crystal & case & method & remark & Q_Bader of Ru (ground state) [e] & Ru Bader charge (core-hole state, incl. hole charge) [e] & number of electrons gained by the adsorbate on core-hole formation from Bader analysis, which overestimates the charge transfer \\
\hline
clean (0001) surface of ruthenium & Ru atom (in C5H5Ru; bonded to 5 C, and to 3 Ru of the surface) of the adsorbed product of the step RuCp2 → Ru(C5H5)* + C5H5*, θ = 0.99 nm⁻² & r²SCAN on r²SCAN+rVV10 geometries & the product may have lower forms & 0.19 & -0.10 & 1.18 \\